rhombohedral TlTi2(PO4)3 (R-3c) by r2SCAN -> K/μ 2.08, speed of longitudinal sound waves 7.19 km/s, transverse speed of sound 3.89 km/s, average elastic wave velocity vm 4.34 km/s, Debye temperature 547 K, κL,min 1.5 W/mK
trigonal Ba3Bi2ZnO9 (P-3m1) by r2SCAN (remark: metallic, and in good metals electrons carry most of the heat) -> K/μ 1.93, speed of longitudinal sound waves 5.12 km/s, transverse speed of sound 2.83 km/s, average elastic wave velocity vm 3.15 km/s, Debye temperature 382 K, κL,min 0.99 W/mK
Sc8As3Te4S (R-3m) by r2SCAN (remark: metallic, and in good metals electrons carry most of the heat) -> K/μ 1.52, speed of longitudinal sound waves 5.35 km/s, transverse speed of sound 3.17 km/s, average elastic wave velocity vm 3.51 km/s, Debye temperature 370 K, κL,min 0.82 W/mK
monoclinic Pd4Pt2In (C2/m) by r2SCAN (remark: metallic, and in good metals electrons carry most of the heat) -> K/μ 3.38, speed of longitudinal sound waves 4.37 km/s, transverse speed of sound 2.01 km/s, average elastic wave velocity vm 2.27 km/s, Debye temperature 270 K, κL,min 0.75 W/mK
monoclinic SrIrO4 (C2/c) by r2SCAN -> K/μ 2.52, speed of longitudinal sound waves 4.24 km/s, transverse speed of sound 2.16 km/s, average elastic wave velocity vm 2.42 km/s, Debye temperature 292 K, κL,min 0.78 W/mK
Sc2Rh4Pd2B (I4/mmm) by r2SCAN (remark: metallic, and in good metals electrons carry most of the heat) -> K/μ 2.43, speed of longitudinal sound waves 5.66 km/s, transverse speed of sound 2.92 km/s, average elastic wave velocity vm 3.27 km/s, Debye temperature 400 K, κL,min 1.1 W/mK
Ba2BiInTe5 (Cmc21) by r2SCAN+rVV10 -> K/μ 1.92, speed of longitudinal sound waves 3.00 km/s, transverse speed of sound 1.67 km/s, average elastic wave velocity vm 1.85 km/s, Debye temperature 166 K, κL,min 0.32 W/mK
tetragonal TiNbPt2 (P4/mmm) by r2SCAN (remark: metallic, and in good metals electrons carry most of the heat) -> K/μ 2.13, speed of longitudinal sound waves 5.15 km/s, transverse speed of sound 2.77 km/s, average elastic wave velocity vm 3.09 km/s, Debye temperature 367 K, κL,min 0.95 W/mK
monoclinic TiAsSe4 (C2/m) by r2SCAN+rVV10 (remark: metallic, and in good metals electrons carry most of the heat) -> K/μ 1.84, speed of longitudinal sound waves 3.30 km/s, transverse speed of sound 1.85 km/s, average elastic wave velocity vm 2.06 km/s, Debye temperature 216 K, κL,min 0.48 W/mK
tetragonal Sr3Ga2O6 (I4/mmm) by r2SCAN -> K/μ 2.06, speed of longitudinal sound waves 6.13 km/s, transverse speed of sound 3.33 km/s, average elastic wave velocity vm 3.71 km/s, Debye temperature 463 K, κL,min 1.2 W/mK
Y2Sc3Si4 (P21/c) by r2SCAN (remark: metallic, and in good metals electrons carry most of the heat) -> K/μ 1.51, speed of longitudinal sound waves 6.77 km/s, transverse speed of sound 4.01 km/s, average elastic wave velocity vm 4.45 km/s, Debye temperature 484 K, κL,min 1.1 W/mK
monoclinic YMn2BC (Cm) by r2SCAN (remark: metallic, and in good metals electrons carry most of the heat) -> K/μ 1.33, speed of longitudinal sound waves 6.79 km/s, transverse speed of sound 4.16 km/s, average elastic wave velocity vm 4.59 km/s, Debye temperature 592 K, κL,min 1.6 W/mK
trigonal Y2CI2 (P-3m1) by r2SCAN+rVV10 -> K/μ 1.68, speed of longitudinal sound waves 3.56 km/s, transverse speed of sound 2.05 km/s, average elastic wave velocity vm 2.28 km/s, Debye temperature 226 K, κL,min 0.47 W/mK
monoclinic C3H4KN7O (P2_1) by r2SCAN+rVV10 -> K/μ 2.07, speed of longitudinal sound waves 4.54 km/s, transverse speed of sound 2.46 km/s, average elastic wave velocity vm 2.75 km/s, Debye temperature 373 K, κL,min 1.1 W/mK
SrPtAuGa2 (P4/nmm) by r2SCAN (remark: metallic, and in good metals electrons carry most of the heat) -> K/μ 4.45, speed of longitudinal sound waves 3.48 km/s, transverse speed of sound 1.45 km/s, average elastic wave velocity vm 1.64 km/s, Debye temperature 178 K, κL,min 0.47 W/mK
rhombohedral Ca3Cu2Ga7 (R-3m) by r2SCAN (remark: metallic, and in good metals electrons carry most of the heat) -> K/μ 1.55, speed of longitudinal sound waves 4.81 km/s, transverse speed of sound 2.83 km/s, average elastic wave velocity vm 3.14 km/s, Debye temperature 354 K, κL,min 0.84 W/mK
tetragonal KCo2Se2 (I4/mmm) by r2SCAN -> K/μ 1.68, speed of longitudinal sound waves 3.86 km/s, transverse speed of sound 2.23 km/s, average elastic wave velocity vm 2.47 km/s, Debye temperature 267 K, κL,min 0.61 W/mK
triclinic SnBSe3 (P1) by r2SCAN+rVV10 -> K/μ 1.83, speed of longitudinal sound waves 2.89 km/s, transverse speed of sound 1.62 km/s, average elastic wave velocity vm 1.81 km/s, Debye temperature 185 K, κL,min 0.40 W/mK
monoclinic vanadium pentoxide (V2O5) (C2/m) by r2SCAN+rVV10 -> K/μ 1.97, speed of longitudinal sound waves 6.13 km/s, transverse speed of sound 3.37 km/s, average elastic wave velocity vm 3.76 km/s, Debye temperature 485 K, κL,min 1.3 W/mK
BaPdSnSb (Cmcm) by r2SCAN+rVV10 (remark: metallic, and in good metals electrons carry most of the heat) -> K/μ 2.34, speed of longitudinal sound waves 3.64 km/s, transverse speed of sound 1.90 km/s, average elastic wave velocity vm 2.13 km/s, Debye temperature 209 K, κL,min 0.45 W/mK
C6H6AgBF4N4 (Pc) by r2SCAN+rVV10 -> K/μ 2.69, speed of longitudinal sound waves 3.25 km/s, transverse speed of sound 1.62 km/s, average elastic wave velocity vm 1.82 km/s, Debye temperature 248 K, κL,min 0.76 W/mK
orthorhombic LuNiSn4 (Cmmm) by r2SCAN (remark: metallic, and in good metals electrons carry most of the heat) -> K/μ 2.04, speed of longitudinal sound waves 3.76 km/s, transverse speed of sound 2.05 km/s, average elastic wave velocity vm 2.28 km/s, Debye temperature 240 K, κL,min 0.55 W/mK
monoclinic Y4SiAsSe2 (P2/m) by r2SCAN (remark: metallic, and in good metals electrons carry most of the heat) -> K/μ 1.48, speed of longitudinal sound waves 5.29 km/s, transverse speed of sound 3.16 km/s, average elastic wave velocity vm 3.49 km/s, Debye temperature 358 K, κL,min 0.76 W/mK
tetragonal Hf4GaGe7 (I-4m2) by r2SCAN (remark: metallic, and in good metals electrons carry most of the heat) -> K/μ 1.50, speed of longitudinal sound waves 4.77 km/s, transverse speed of sound 2.83 km/s, average elastic wave velocity vm 3.14 km/s, Debye temperature 359 K, κL,min 0.86 W/mK